Crystal & System & Functional & Remark & Result \\
\hline
MgO & bromine-on-oxygen substitution (Br$_{\mathrm{O}}$), q = +1, defect density 1×10²⁰ cm⁻³, without phonon-carrier scattering & HSE06 (partly with r²SCAN force constants) + T-matrix and Boltzmann transport & the same calculation in r2SCAN missed its lab check on dopants that give free carriers; the defect's scattering is probably a little low & lattice thermal conductivity at 300 K (with only the defect's force-constant change) 41.0 W/(m K) \\
P–P pair (neutral atoms, isolated) & lowest-energy state found, zero impact parameter, as a function of c.m. collision energy & scalar-relativistic r²SCAN & not checked against measurements & distance of closest approach (at 1000 eV) 0.4169 Å; distance of closest approach (at 3000 eV) 0.2512 Å \\
3-layer stack of InSe in AbbA CaaC AbbA stacking & sites labeled bottom to top, uppercase for anions and lowercase for cations & HSE06 on r²SCAN+rVV10 geometries & not checked against measurements & valence band maximum relative to the vacuum above (at 0.13 of the way from Γ to M) -6.002 eV; share of the valence band maximum on layer 1 from the bottom 25 %; share of the valence band maximum on layer 2 from the bottom 49 %; share of the valence band maximum on layer 3 from the bottom 25 %; conduction band minimum relative to the vacuum above (at Γ) -4.370 eV; share of the conduction band minimum on layer 1 from the bottom 30 % \\
a shorted capacitor of wurtzite Al0.67Sc0.33N (0001) between Mo(110) electrodes & 10 cation planes thick, ordered alloy with zigzag chains of the rarer cation, bcc Mo strained to fit the film, abrupt single-domain model, planes counted from the interface that the polarization points away from & r²SCAN+rVV10 & not checked against measurements & density of states at the Fermi level in cation plane 1 0.042 per eV per cation; density of states at the Fermi level in cation plane 2 0.0046 per eV per cation; density of states at the Fermi level in cation plane 3 0.00060 per eV per cation; density of states at the Fermi level in cation plane 4 7.1e-05 per eV per cation; density of states at the Fermi level in cation plane 5 1.7e-05 per eV per cation; density of states at the Fermi level in cation plane 6 3.1e-05 per eV per cation \\